Computed values

TaFePt$_{2}$ in P4/mmm, neutral platinum-on-iron antisite, 32-atom cell / DFT (r2SCAN) / density of states within about 0.4 eV of the Fermi level 0.656 states/eV per atom / spin polarisation near the Fermi level 3.46 % / net spin moment of the cell 9.054 μB / largest spin moment on one atom 2.286 μB
Au$_{4}$In$_{5}$Sn$_{3}$ in I-42m / DFT (r2SCAN) / formation energy -0.22 eV per atom